{"compound": "HfO2 (hafnium oxide)", "space_group": "#29", "system": "N–Al complex (N_{O}–Al_{Hf}), charge +3, spin 1/2, on the O site with 3 Hf at a mean 2.10 Å, about C1 symmetry, nucleus: Hf with 7 O at 2.09 to 2.25 Å, 3.17 Å from the atom with the most spin", "method": "DD-PBE0 on HSE06 geometries", "remark": "the electron may be partly the host's own; the isotropic part lacks core polarization", "isotropic ¹⁷⁷Hf hyperfine coupling a [MHz]": 13.0, "axial ¹⁷⁷Hf hyperfine coupling b (A∥ = a + 2b) [MHz]": 1.34}
{"compound": "HfZrO4 (HZO)", "space_group": "#7", "system": "vacancy–Y complex (V_{O}–Y_{Hf}), polar orthorhombic phase, Hf and Zr in alternate (001) planes, charge 0, spin 1/2, on the O site with 2 Hf and 1 Zr at a mean 2.11 Å, about C1 symmetry, nucleus: Hf with 6 O at 2.02 to 2.22 Å, 3.6 Å from the atom with the most spin", "method": "HSE06", "remark": "the isotropic part lacks core polarization", "isotropic ¹⁷⁷Hf hyperfine coupling a [MHz]": 54.1, "axial ¹⁷⁷Hf hyperfine coupling b (A∥ = a + 2b) [MHz]": 7.90}